DFT results

Calculations on rhombohedral Li8HfO6 in No. 148 (biaxial ε∥ = -1.2%, (11-20) plane) with DFT-PBEsol yield a total energy per atom referenced to zero strain of 1.813 meV atom⁻¹ and a mean in-plane normal stress in the tension-positive convention of -2.615 GPa.
Calculations on a freestanding sheet of ordered W0.5Mo0.5SSe (+2.25% in-plane biaxial strain) with GFN1-xTB (tight binding) yield a total energy per atom referenced to zero strain of 10.76 meV atom⁻¹ and an average in-plane stress (tensile positive) of 2.369 N/m.
With DFT-r2SCAN, we obtain for WMoGe2Si2 in Amm2 (+3% biaxial strain in the (001) plane, other dimensions held) a total energy per atom referenced to zero strain of 36.76 meV atom⁻¹ and a mean in-plane normal stress in the tension-positive convention of 12.84 GPa.
With GFN1-xTB (tight binding), we obtain for trigonal In2GaP3 in No. 156 (+0.75% strain applied along the [0001] axis) a total energy per atom referenced to zero strain of 0.449 meV atom⁻¹ and a stress along the uniaxial loading direction (positive for tension) of 0.777 GPa.
Calculations on monoclinic YScSi2O7 in No. 5 (+1% strain applied along the [100] axis) with DFT-PBEsol yield a total energy per atom referenced to zero strain of 0.788 meV atom⁻¹ and a stress along the uniaxial loading direction (positive for tension) of 2.218 GPa.
Calculations on Ni6MgAlC2 in P4/mmm (+1.5% biaxial strain in the (001) plane) with PET-OMAD-S (machine-learned potential) yield a total energy per atom referenced to zero strain of 5.655 meV atom⁻¹ and a mean in-plane normal stress in the tension-positive convention of 5.534 GPa.
With DFT-r2SCAN, we obtain for tetragonal ordered Ca0.5Sr0.5O2 in No. 97 (+3% strain applied along the [001] axis) a total energy per atom referenced to zero strain of 7.763 meV atom⁻¹ and a stress along the uniaxial loading direction (positive for tension) of 6.558 GPa.
With DFT-PBEsol, we obtain for RbKNb2O6 in P4/mmm (-0.8% uniaxial strain along [001]) a total energy per atom referenced to zero strain of 1.029 meV atom⁻¹ and a stress along the uniaxial loading direction (positive for tension) of -3.160 GPa.
With MACE-MPA-0+D3(BJ) (machine-learned potential), we obtain for tetragonal KLaSn2O6 in No. 123 (under +6.75% shear between [110] and [001]) a total energy per atom referenced to zero strain of 14.49 meV atom⁻¹ and a shear component of the stress tensor of 5.098 GPa.
Calculations on rhombohedral MgScAlO4 in No. 160 (biaxial ε∥ = +0.5%, (0001) plane) with DFT-PBE yield a total energy per atom referenced to zero strain of 0.425 meV atom⁻¹ and a mean in-plane normal stress in the tension-positive convention of 1.422 GPa.
Calculations on a sheet of ZrTiSn2S8 (+3% biaxial strain in its plane) with PET-OMat-S (machine-learned potential) yield a total energy per atom referenced to zero strain of 15.73 meV atom⁻¹ and an average in-plane stress (tensile positive) of 2.038 N/m.
With PBEsol+D3(BJ), we obtain for Na3LiS4 in P3m1 (-1% biaxial strain in the (0001) plane) a total energy per atom referenced to zero strain of 1.066 meV atom⁻¹ and a mean in-plane normal stress in the tension-positive convention of -0.903 GPa.
Calculations on monoclinic ordered Ge0.625Si0.375 in No. 8 (biaxial ε∥ = +3%, (001) plane) with GFN1-xTB (tight binding) yield a total energy per atom referenced to zero strain of 15.63 meV atom⁻¹ and a mean in-plane normal stress in the tension-positive convention of 3.404 GPa.
Calculations on trigonal W2MoO9 in No. 164 (biaxial ε∥ = +3%, (0001) plane) with PET-OMat-S (machine-learned potential) yield a total energy per atom referenced to zero strain of 22.15 meV atom⁻¹ and a mean in-plane normal stress in the tension-positive convention of 8.165 GPa.
Calculations on In7P4As3 in Cm (+2.4% biaxial strain in the (001) plane) with GFN1-xTB (tight binding) yield a total energy per atom referenced to zero strain of 9.404 meV atom⁻¹ and a mean in-plane normal stress in the tension-positive convention of 2.315 GPa.
Calculations on orthorhombic In3AsSb2 in No. 44 (biaxial ε∥ = +1.5%, (001) plane) with PET-OMAD-S (machine-learned potential) yield a total energy per atom referenced to zero strain of 2.549 meV atom⁻¹ and a mean in-plane normal stress in the tension-positive convention of 0.821 GPa.